DFT results

Formula  Space group  Case  Functional  Calculated band gap [eV]
K2CdTiO4  I-4  +2.25% shear strain between [001] and [110]  evGW0@PBEsol  4.83
Pd3Ni3Ag2AuSn6  R3  +1% biaxial strain in the (10-10) plane  hybrid DFT (HSE06)  0.00
C28H30O2S2  P-1  at 2 GPa  SCAN+rVV10  0.68
Heusler GdAg2In  -  -  WC  0.00